Simulation summary

rock-salt GaN (Fm-3m) (+2% uniaxial strain along [001], other dimensions held) was studied in PBEsol+SOC, where its calculated smallest direct gap equals 2.380 eV. In the lab, unstrained GaN (P63mc) shows a band gap of 3.42 eV (direct).
Within HSE06, In5AlAs6 (R3) is found to have a calculated smallest direct gap of 0.774 eV.
Within HSEsol, Cd3SnSe4 (I-42m) (-1% uniaxial strain along [100]) is found to have a calculated smallest direct gap of 2.057 eV, an energy relative to the unstrained cell of 0.161 meV/atom and a uniaxial stress, positive in tension of -0.169 GPa.
Hf2TiS5Se (Cm) (+3% uniaxial strain along [100]) was studied in r²SCAN, where its calculated smallest direct gap equals 0.718 eV.